Within RPBE//r2SCAN+rVV10, the reaction Mg(OH)* + Cl* + H2O(g) → Mg(OH)2* + HCl(g) at a top Mg atom (originally bonded to 5 Cl) on MgCl2(10-14) facet (1.56 nm² cell) (remark: not checked against measurements) is found to have a ΔE of ligand uptake of 0.07 eV.

The reaction Mg(OH)* + F* + H2O(g) → Mg(OH)2* + HF(g) at a top Mg atom (originally bonded to 5 F) on MgF2(110) facet (1.58 nm² cell) was studied in HSE06-D3(BJ)//r2SCAN+rVV10 (remark: not checked against measurements), where its ΔE of ligand uptake equals 0.56 eV.

Within HSE06-D3(BJ)//r2SCAN+rVV10, the reaction Zr(C2H5)2* + F* + C2H6(g) → Zr(C2H5)3* + HF(g) at a top Zr atom (originally bonded to 6 F) on (-111)-oriented β-ZrF4 surface (1.80 nm² cell) (remark: not checked against measurements) is found to have a ΔE of ligand uptake of 3.05 eV.

Within RPBE//r2SCAN+rVV10, the reaction Hf(OH)3* + F* + H2O(g) → Hf(OH)4* + HF(g) at a top Hf atom (originally bonded to 6 F; already out on the surface, 6.3 Å from its lattice site) on fluorinated m-HfO2(-111) with 18.3 F/nm² (in a rebuilt form of the surface, 1.31 nm² cell) (remark: not checked against measurements; a state is an ion pair, not a neutral adsorbed molecule; a state may be metastable; includes a rearrangement of the surface; the surface has many rebuilt forms, and lower ones may exist; the surface is metastable, as it has a lower form) is found to have a ΔE of ligand uptake of 0.32 eV.

Within ωB97M-V//r2SCAN+rVV10, the reaction Ga(OiPr)* + F* + iPrOH(g) → Ga(OiPr)2* + HF(g) at a top Ga atom (originally bonded to 5 F) on GaF3(01-12) slab at its fivefold-coordinated site (2.01 nm² cell) (remark: not checked against measurements; a state may be metastable) is found to have a ΔE of ligand uptake of 0.32 eV.

Within RPBE//r2SCAN+rVV10, the reaction Cu(THF)* + THF(g) → Cu(THF)2* at a top Cu atom (originally bonded to 3 Cl) on CuCl(110) (1.60 nm² cell) (remark: not checked against measurements; a state may be metastable; the whole slab distorted, so it may not be the real surface) is found to have a ΔE of ligand uptake of 0.27 eV.

The reaction Mn* + Cl* + Hacnac(g) → Mn(acnac)* + HCl(g) (acnac = 4-iminopent-2-en-2-olate) at a top Mn atom (originally bonded to 5 Cl) on MnCl2(10-14) facet (1.58 nm² cell) was studied in ωB97M-V//r2SCAN+rVV10 (remark: not checked against measurements), where its ΔE of ligand uptake equals 0.22 eV.

Within rev-vdW-DF2//r2SCAN+rVV10, the reaction YCl3* + PMe3(g) → YCl3(PMe3)* at a top Y atom (originally bonded to 5 O) on bare bixbyite Y2O3(111) surface (1.94 nm² cell) (remark: not checked against measurements; a state may be metastable) is found to have a ΔE of ligand uptake of -0.31 eV.

The reaction Ti(CH3COO)3* + CH3COOH(g) → Ti(CH3COO)4* + H* (on O) at a top Ti atom (originally bonded to 5 O) on unmodified anatase TiO2(101) (1.55 nm² cell) was studied in r2SCAN+rVV10 (remark: not checked against measurements; a state may be metastable; the last uptake includes an O atom's return to its site), where its ΔE of ligand uptake equals -1.10 eV.

The reaction AlBr* + F* + HBr(g) → AlBr2* + HF(g) at a top Al atom (originally bonded to 6 F) on α-AlF3(01-12) at its sixfold site (1.92 nm² cell) was studied in r2SCAN+rVV10 (remark: not checked against measurements; a state may be metastable), where its ΔE of ligand uptake equals 0.90 eV.

Within HSE06-D3(BJ)//r2SCAN+rVV10, the reaction In* + F* + H2O(g) → In(OH)* + HF(g) at a top In atom (originally bonded to 6 F) on InF3(01-12) (1.17 nm² cell) (remark: not checked against measurements) is found to have a ΔE of ligand uptake of 0.06 eV.

The reaction Ag(CO)* + CO(g) → Ag(CO)2* at a top Ag atom (originally bonded to 4 Cl) on AgCl(100) (1.81 nm² cell) was studied in rev-vdW-DF2//r2SCAN+rVV10 (remark: not checked against measurements; a state may be metastable; the whole slab distorted, so it may not be the real surface), where its ΔE of ligand uptake equals -0.16 eV.